Computed values

ωB97M-V/SMD//B3LYP-D4 with no outer waters run on [WO2(C6H4O2)(OH)(H2O)]⁻(aq), distorted octahedral, singlet, ligand bound by 2 phenolic O; ligand, in any protonation state: catecholate finished: HOMO energy = -7.798 eV, energy of the lowest unoccupied molecular orbital (which may be diffuse) = 0.865 eV, solvation energy ΔE_solv in implicit solvent = -282.3 kJ/mol, dipole moment relative to the centre of mass = 8.86 D
r²SCAN molecular dynamics run on Si(111):H (1 H per top Si) after H → Cl exchange at 0.9 sites/nm², recoil ejection of SiCl from the surface, whole SiCl group kicked along the outward surface normal, 3 Si–Si bonds to the surface, group's Si atom 2.09 Å below the topmost atom, 1.15 nm² cell, 0 K (remark: this method missed its lab check on differences between elements' cohesive energies; the threshold for a recoil of one of its atoms alone could be quite different) finished: minimum recoil energy for ejection = 9.27 eV, threshold recoil energy normalized to the frozen-atom removal energy = 1.47
hybrid DFT (HSE06) run on Si/C co-substituted wurtzite Al0.67Sc0.33N (4.17% of cation sites Si, 4.17% of anion sites C), no applied stress, one SQS realization with cell contents Al30Sc16Si2C2N46 (remark: the same calculation in r2SCAN+rVV10 missed its lab check) finished: thickness-mode electromechanical coupling coefficient kt² = 19.3 %
DFT (PBEsol) run on wurtzite AlN with Hf on 6.25% of the cation sites and compensating vacancies on 2.08% of the cation sites, (0001) film at +1% biaxial strain, one quasi-random Al44Hf3N48 cell, single domain (remark: not checked against measurements) finished: elastic modulus C11 = 329 GPa, elastic modulus C12 = 123 GPa, elastic modulus C13 = 108 GPa, elastic modulus C33 = 268 GPa, elastic modulus C44 = 106 GPa
PBEsol ΔSCF on r²SCAN+rVV10 geometries run on TiSi2(001) (Strukturbericht C54, clean surface), surface Ti atom (bonded to H and 8 Si, and to Si of the adsorbate; level with the adsorbate-free surface's top heavy atom) beside reacted SiH2I2 (split into SiH2 (on Si and Ti) and 2 × I (on Ti)), surface coverage 0.64 nm⁻² (remark: its lab check passed, but had no case like this; the thin slab distorts; the surface is metastable, as it has a lower form; other products may be lower) finished: ΔBE(Ti 2p3/2) vs. the substrate peak = 0.46 eV
DFT (LDA) run on P21/c monoclinic phase of Hf0.5Zr0.5O2 with Ge dopants occupying 6.25% of cation sites, in-plane lattice fixed to the polar phase's (001) plane at +2% biaxial strain, most stable orientation of this phase, one Hf15Zr15Ge2O64 special quasirandom structure (remark: not checked against measurements) finished: direction-averaged clamped-strain static permittivity = 18.6, static out-of-plane κ at fixed strain, long and twofold axes in the film plane = 21.0, average high-frequency dielectric constant ε_∞ = 5.10, smallest principal static relative permittivity, strain-clamped = 15.8, middle principal static relative permittivity at fixed strain = 18.8, largest principal low-frequency dielectric constant, clamped (fixed strain) = 21.0
scalar-relativistic PBE0 run on neutral Se atom interacting with a neutral Pd atom in vacuum, lowest potential curve found, separated-atom asymptote set to zero (remark: not checked against measurements) finished: interaction energy ΔE_int at 1.4 Å = 23.80 eV, interaction energy ΔE_int at 1.5 Å = 13.63 eV, interaction energy ΔE_int at 1.6 Å = 7.150 eV, interaction energy ΔE_int at 1.8 Å = 0.481 eV, interaction energy ΔE_int at 2 Å = -1.917 eV
HSE06 ΔSCF on r²SCAN geometries run on In-Ga-Zn oxide (amorphous, 1:3:6 metal atomic ratio), Zn atom (neighbours O at 1.92, 2.00 and 2.02 Å; H at 1.61 Å; nearest metal Zn at 2.88 Å; 1.61 Å from the defect) at interstitial H (charge -1; as H on metal; nearest metals Zn at 1.6 Å, Zn at 1.6 Å, In at 2.7 Å, Zn at 3.1 Å and Zn at 3.2 Å) (remark: not checked against measurements; a learned potential made the glass; usually not the lowest form at this charge; includes a lasting rearrangement of the glass; without the cell's charged background, about 0.2 eV higher per unit of positive charge) finished: Zn 2p BE shift vs. mean Zn BE of the defect-free film = 0.12 eV
ωB97X-D3(BJ) run on gaseous CClBr3⁺, doublet, rearranged, cation of: tribromochloromethane (remark: the ion is at best metastable) finished: ZPE = 0.217 eV, lowest harmonic vibrational wavenumber = 132 cm⁻¹, highest harmonic vibrational frequency = 888 cm⁻¹
DFT (r2SCAN) run on Ga2Se3 analogue of monolayer α-In2Se3, at -2% biaxial strain, in a form that is polar, but stacked as AbBaC, on the polar form's lattice (remark: not checked against measurements) finished: relative energy (polar phase set to zero) = 11.54 meV per 5-atom cell
CCSD(T)//PBE0-D3(BJ) run on gas-phase reaction Al(CH3CH(CH2)CH3)2Cp → AlH(CH3CH(CH2)CH3)Cp + CH3C(CH2)CH3 (remark: the same calculation in ωB97M-V missed its lab check on main-group barriers) finished: ΔH‡(298 K), single step = 137.6 kJ/mol
ωB97X-D3(BJ) run on gaseous Ru(OSi(NH2)3)Cp finished: molecular dipole moment = 2.76 D
rev-vdW-DF2 run on bare Ta(110), ordered monolayer of the carboxylic acid C9H18O2 (R-COOH → RCOO* + ½ H2, R = octyl), 3.72 molecules per nm², 2 per cell (remark: this kind of calculation missed its lab check; such changes were mostly too negative; a carboxylate has bent over, and binds through its carbon too) finished: ΔWF upon coating = -1.34 eV
r²SCAN+rVV10 run on a-SiN:H with 20 at.% H (Si44N62H26 model), reaction Si-N + H2 → Si-H + H-N of one molecule with one Si-N bond, single representative site, initially r(Si–N) = 1.8 Å, 4 N on the attacked Si, 3 Si on the leaving N, angles to the bond 113°/140°, transition state (remark: the glass is a bond-switching model) finished: q_Bader(attacked Si) = 3.04 e, partial charge (Bader) on the leaving N = -2.12 e, atoms-in-molecules (AIM) net charge of the molecule's attacking hydrogen = -0.55 e, QTAIM charge of the transferred H atom = 0.37 e
r²SCAN-D4//ωB97X-D3(BJ) run on the gas-phase dissociative electron attachment e⁻ + IrO(OH)2 → Ir(OH)2⁻ + O (remark: not checked against measurements) finished: thermochemical threshold at 0 K = 3.46 eV
PBEsol + defect scattering theory run on tetragonal MoSi2 in I4/mmm, off-center S on the Mo site (remark: not checked against measurements; only the initial slope, as a whole at.% may add far less) finished: direction-averaged residual resistivity per atomic percent in the dilute limit = 169 μΩ cm per at.%
DFT (r2SCAN) run on In-Ga-Zn oxide (amorphous, 4:1:1 metal atomic ratio), In atom (bonded to 5 O at 2.02 to 2.25 Å), defect-free, melt-quenched sample 2 (remark: such values missed their lab check, which had only other elements; a learned potential made the glass) finished: C_Q (e²qQ/h) of ¹¹⁵In = -200 MHz, quadrupole asymmetry parameter η = 0.06
transition-state theory on r²SCAN+rVV10 run on clean W(110) surface, reaction 2 SiC4H11O3* → SiC4H10O3* + C4H10 + SiH2O3* at a full inhibitor layer of butyltrihydroxysilane (bound by Si(nBu)(OH)3 → SiC4H11O3* + ½ H2; 5.4 per nm²), 1.48 nm² supercell (remark: this method missed its lab check on layers' densities and losses; other bonds change too; the products may lie far above their lowest places) finished: log10 of the net rate per site in s⁻¹ at 150 °C, ignoring competing reactions = -12.7, log10 of the net rate per site in s⁻¹ at 250 °C, ignoring competing reactions = -7.6, log10 of the net rate per site in s⁻¹ at 350 °C, ignoring competing reactions = -4.1, log10 of the net rate per site in s⁻¹ at 450 °C, ignoring competing reactions = -1.6
r²SCAN+rVV10 on r²SCAN geometries run on cubic Pt in Fm-3m, (111) cleavage with Si replacing Pt atoms at the fracture plane, 3.72 Si atoms/nm² (1 per 4 primitive surface cells), charge-neutral supercell, cleaved between atomic layers 2.27 Å apart (remark: the same calculation in r2SCAN missed its lab check) finished: change in relaxed work of separation per Si atom (bulk-to-surface segregation energy, negative if embrittling) = -0.77 eV, relaxed (W_sep − W_sep,pure)/W_sep,pure = -10.9 %
r²SCAN ΔSCF run on CuAu-type GaInAs2, Si_In, In and Ga in alternate (001) planes (the real alloy is mostly random), charge +1, atom: Ga with 4 As at 2.46 to 2.55 Å, 4.1 Å from the defect (remark: such values missed their lab check, which had only other elements; one k-point can split like atoms by about 0.3 eV) finished: Ga 2p core-electron binding energy shift (ΔCEBE) relative to the pristine lattice = 0.26 eV, Ga 2p initial-state CLS vs. defect-free bulk = 0.26 eV, ΔE_B(Ga 2p) due to final-state effects (vs. the pristine host) = 0.00 eV
optB88-vdW//rev-vdW-DF2 run on splitting of chemisorbed SiHCl into adsorbed SiCl and a hydrogen adatom on Si-terminated NbSi2(10-12) (remark: the same calculation in rev-vdW-DF2 missed its lab check) finished: barrier height from the adsorbed reactant to the transition state = 0.06 eV
LAK run on orthorhombic TlNa in Cmcm, r2SCAN-optimized geometry, lattice parameters a > b > c finished: G/A (ballistic) across (111) = 0.457 ×10¹⁵ S/m²
hybrid DFT (HSE06) run on substitutional Cl on the O site in amorphous In-Ga-O (In:Ga = 1:2), O site, pre-defect bonds to Ga of 1.87/1.88/2.04 Å, E_F = E_C, vs. ½Cl2 and ½O2 (remark: a learned potential made the glass; not checked against measurements; one site in one model) finished: formation energy of the defect in the +1 charge state = 2.48 eV, formation energy of the defect in the -1 charge state = 3.98 eV
r²SCAN+rVV10 run on pristine MgO(100) after adsorption of 17.0 HF/nm², 1.41 nm² surface cell (remark: a rebuilt layer, which a real surface needn't reach) finished: average Bader charge on added F atoms coordinated to 3 Mg = -0.91 e, average F–Mg bond length of added F bonded to 3 Mg = 2.003 angstrom